Simulation summary

* low-density a-InGaZnO4 (ρ = 5.53 g/cm³), O atom (bonded to 2 In, 1 Ga and 1 Zn at 1.85 to 2.32 Å), defect-free, quenched sample 5: r2SCAN with semicore states (remark: such values missed their lab check; a learned potential made the glass; the sign means little, as η is near 1) C_Q(¹⁷O) 2.34 MHz